Calculated properties

compound  space group  case  theory  result
P2Te3  Pnma  -3% biaxial strain in the (100) plane  PBE+D3(BJ)  E(ε) − E(0) 14.16 meV atom⁻¹; average in-plane stress (σxx + σyy)/2 (tensile > 0) -2.904 GPa
Ba2CeZrO6  P4/mmm  +1.2% uniaxial strain along [110]  SevenNet-0 (machine-learned potential)  E(ε) − E(0) 1.387 meV atom⁻¹; uniaxial normal stress (compression negative) 2.201 GPa